Calculated properties

4H-SiC, O-Si pair (Oᵢ–Si_C), C(h) site, total magnetization 1 μ_B (q = -1) and 0 μ_B (q = -2) by DD-r²SCAN (remark: one charge is never the lowest (negative U); such values missed their lab check) => emission bandwidth at 0 K for hole capture by a center of charge -2 0.41 eV
monoclinic HfO₂ (P2₁/c), La-C pair (LaHf–CO), on O bonded to 3 Hf at 2.08 Å on average, magnetization 1 μB per cell at charge +2 and 2 μB per cell at charge +1, not the lowest-energy form at charge +2 by DD-r²SCAN (remark: it has rearranged away from the named sites; one charge is never the lowest (negative U); such values missed their lab check) => spectral width of the emission at T = 0 K (e⁻ capture, initial q = +2) 0.61 eV
beta-Ga₂O₃ (C2/m), vacancy-F pair (VGa–FO), Ga site with 4 O neighbours at a mean 1.84 Å and O site with 3 Ga neighbours at a mean 1.91 Å, magnetic moment 1 μ_B at q = -1 and 0 μ_B at q = -2, metastable configuration at q = -1 by DD-r²SCAN (remark: the host also self-traps holes; such values missed their lab check) => emission bandwidth at 0 K for hole capture by a center of charge -2 0.56 eV